crystal & symmetry & theory & remark & excess enthalpy over a mechanical mixture of I4/mmm Fe₄CoPd₂Ni and I4/mmm Mn₄CoPd₂Ni [meV/atom] \\
\hline
Mn₂Fe₂CoPd₂Ni & Fmmm, orthorhombic & WC & doubtful: it includes the strain energy of another functional's geometry & 52.47 \\